Computed values

We ran PBEsol on rescaled r²SCAN geometries on interstitial C paired with Co substituting for Cu in cubic Cu in Fm-3m (cell with 108 lattice sites, defect–defect distance 1.77 Å, 4 bridging host atoms, C 5-fold coordinated to Cu) (remark: not checked against measurements; the functionals find different magnetic states) and found that its binding energy (positive for attraction) is 1.001 eV. We ran PBEsol on rescaled r²SCAN geometries on interstitial N paired with Si substituting for Mo in cubic Mo in Im-3m (cell with 108 lattice sites, defect–defect distance 3.53 Å, 2 bridging host atoms, N 6-fold coordinated to Mo) (remark: not checked against measurements; the interaction reaches far, so further shells and periodic images may matter) and found that its binding energy (positive for attraction) is 0.110 eV. When the defect pair formed by two off-centre F-on-Ru substitutionals in hexagonal Ru in P6_3/mmc (96-site cell, d = 2.60 Å (sites 4.27 Å apart), 3 host neighbours in common, CN(F–Ru) = 3 for each F) is calculated with PBEsol on rescaled r²SCAN geometries (remark: the same calculation in r2SCAN missed its lab check on indium's pairs in Cu and Ag; may include binding to the vacancy beside F), the binding energy (positive for attraction) is 0.112 eV.